First-principles data

At the r2SCAN+rVV10 level, Cs₂LiSbBr₆ [Fm3̄m] shows a formation energy of -1.5 eV per atom.

At the DFT (r2SCAN) level, FeV₂Se₄ [Pm] shows a formation energy of -0.8 eV per atom.

At the DFT (r2SCAN) level, the (114) surface of Ti2MoAl [I4/mmm] shows a work function of 4.4 eV.

At the hybrid DFT (HSE06) level, NaSe [P6̄m2] shows a calculated least direct gap of 1.53 eV.